Computed values

HSE06 + SOC run on β-PbO in Pbcm, electrons finished: S (300 K, doping 1e+18 cm⁻³) = -484 μV/K, S (300 K, doping 1e+19 cm⁻³) = -288 μV/K, S (300 K, doping 1e+20 cm⁻³) = -118 μV/K, S (300 K, doping 1e+21 cm⁻³) = -24 μV/K
r²SCAN + SOC run on RbAu(SeO4)2 in C2/m, hole-type charge carriers (remark: The holes are so heavy that they may hop rather than move in bands, which the calculation assumes) finished: S (300 K, doping 1e+18 cm⁻³) = 764 μV/K, S (300 K, doping 1e+19 cm⁻³) = 565 μV/K, S (300 K, doping 1e+20 cm⁻³) = 366 μV/K, S (300 K, doping 1e+21 cm⁻³) = 164 μV/K
r²SCAN + SOC run on SrPdSi in P213, holes (remark: The undoped crystal's own electrons and holes change the coefficient by 10 μV/K or more up to 10²¹ per cm³ at 300 K, up to 10²¹ at 600 K and up to 10²¹ at 900 K, and the second set's often at heavier doping and lower temperature too. Those values hang on the overlap, and on giving electrons and holes the same relaxation time. HSE06 gives these bands no gap) finished: S (300 K, doping 1e+18 cm⁻³) = 9 μV/K, S (300 K, doping 1e+19 cm⁻³) = 9 μV/K, S (300 K, doping 1e+20 cm⁻³) = 9 μV/K, S (300 K, doping 1e+21 cm⁻³) = 10 μV/K
HSE06 + SOC run on kesterite Ag2ZnGeSe4, electron carriers finished: S (300 K, doping 1e+18 cm⁻³) = -229 μV/K, S (300 K, doping 1e+19 cm⁻³) = -81 μV/K, S (300 K, doping 1e+20 cm⁻³) = -23 μV/K
HSE06 + SOC run on Ca3InP3 in Pnma, hole-type charge carriers finished: S (300 K, doping 1e+18 cm⁻³) = 456 μV/K, S (300 K, doping 1e+19 cm⁻³) = 268 μV/K, S (300 K, doping 1e+20 cm⁻³) = 118 μV/K, S (300 K, doping 1e+21 cm⁻³) = 26 μV/K
HSE06 + SOC run on CdZn2Se3 in Cc, hole-type charge carriers finished: S (300 K, doping 1e+18 cm⁻³) = 494 μV/K, S (300 K, doping 1e+19 cm⁻³) = 299 μV/K, S (300 K, doping 1e+20 cm⁻³) = 131 μV/K, S (300 K, doping 1e+21 cm⁻³) = 45 μV/K
r²SCAN + SOC run on half-Heusler ZrPdSn, hole-type charge carriers (remark: The undoped crystal's own electrons and holes change the coefficient by 10 μV/K or more up to 10¹⁹ per cm³ at 600 K and up to 10²⁰ at 900 K, and the second set's often at heavier doping and lower temperature too. Those values, of which some even have their sign reversed, hang on the gap, and on giving electrons and holes the same relaxation time. HSE06 gives these bands a gap of 0.63 eV) finished: S (300 K, doping 1e+18 cm⁻³) = 570 μV/K, S (300 K, doping 1e+19 cm⁻³) = 373 μV/K, S (300 K, doping 1e+20 cm⁻³) = 188 μV/K, S (300 K, doping 1e+21 cm⁻³) = 62 μV/K
r²SCAN + SOC run on Th2N2S in P-3m1, electrons finished: S (300 K, doping 1e+18 cm⁻³) = -449 μV/K, S (300 K, doping 1e+19 cm⁻³) = -256 μV/K, S (300 K, doping 1e+20 cm⁻³) = -96 μV/K, S (300 K, doping 1e+21 cm⁻³) = -44 μV/K
r²SCAN + SOC run on CaCuN in P42/mmc, hole-type charge carriers (remark: The undoped crystal's own electrons and holes change the coefficient by 10 μV/K or more up to 10¹⁹ per cm³ at 600 K and up to 10²⁰ at 900 K, and the second set's often at heavier doping and lower temperature too. Those values, of which some even have their sign reversed, hang on the gap, and on giving electrons and holes the same relaxation time. r2SCAN usually makes a gap too narrow. HSE06 gives these bands a gap of 1.36 eV) finished: S (300 K, doping 1e+18 cm⁻³) = 756 μV/K, S (300 K, doping 1e+19 cm⁻³) = 558 μV/K, S (300 K, doping 1e+20 cm⁻³) = 360 μV/K, S (300 K, doping 1e+21 cm⁻³) = 171 μV/K
r²SCAN + SOC run on Ag2CdGeTeSe3 in Cm, hole-type charge carriers (remark: The undoped crystal's own electrons and holes change the coefficient by 10 μV/K or more up to 10¹⁸ per cm³ at 300 K, up to 10¹⁹ at 600 K and up to 10²⁰ at 900 K, and the second set's often at heavier doping and lower temperature too. Those values, of which some even have their sign reversed, hang on the gap, and on giving electrons and holes the same relaxation time. r2SCAN usually makes a gap too narrow. HSE06 gives these bands a gap of 0.65 eV) finished: S (300 K, doping 1e+18 cm⁻³) = 403 μV/K, S (300 K, doping 1e+19 cm⁻³) = 272 μV/K, S (300 K, doping 1e+20 cm⁻³) = 138 μV/K, S (300 K, doping 1e+21 cm⁻³) = 57 μV/K
r²SCAN + SOC run on zinc tin diphosphide (ZnSnP2) in P-4m2, electron carriers (remark: The undoped crystal's own electrons and holes change the coefficient by 10 μV/K or more up to 10¹⁸ per cm³ at 900 K, and the second set's often at heavier doping and lower temperature too. Those values hang on the gap, and on giving electrons and holes the same relaxation time. r2SCAN usually makes a gap too narrow. HSE06 gives these bands a gap of 1.27 eV) finished: S (300 K, doping 1e+18 cm⁻³) = -349 μV/K, S (300 K, doping 1e+19 cm⁻³) = -169 μV/K, S (300 K, doping 1e+20 cm⁻³) = -55 μV/K
HSE06 + SOC run on AgAlTeS in I212121, hole-type charge carriers finished: S (300 K, doping 1e+18 cm⁻³) = 449 μV/K, S (300 K, doping 1e+19 cm⁻³) = 260 μV/K, S (300 K, doping 1e+20 cm⁻³) = 137 μV/K, S (300 K, doping 1e+21 cm⁻³) = 87 μV/K
r²SCAN + SOC run on CsLuCdTe3 in Cmcm, electron carriers finished: S (300 K, doping 1e+18 cm⁻³) = -484 μV/K, S (300 K, doping 1e+19 cm⁻³) = -291 μV/K, S (300 K, doping 1e+20 cm⁻³) = -121 μV/K, S (300 K, doping 1e+21 cm⁻³) = -30 μV/K
r²SCAN + SOC run on orthorhombic calcium zirconium oxide in Pnma, electron carriers finished: S (300 K, doping 1e+18 cm⁻³) = -495 μV/K, S (300 K, doping 1e+19 cm⁻³) = -301 μV/K, S (300 K, doping 1e+20 cm⁻³) = -144 μV/K, S (300 K, doping 1e+21 cm⁻³) = -86 μV/K
HSE06 + SOC run on Cu2MgSiSe3S in Cm, electron carriers finished: S (300 K, doping 1e+18 cm⁻³) = -288 μV/K, S (300 K, doping 1e+19 cm⁻³) = -117 μV/K, S (300 K, doping 1e+20 cm⁻³) = -31 μV/K
r²SCAN + SOC run on ZnInGaO4 in R3m, electrons finished: S (300 K, doping 1e+18 cm⁻³) = -305 μV/K, S (300 K, doping 1e+19 cm⁻³) = -129 μV/K, S (300 K, doping 1e+20 cm⁻³) = -34 μV/K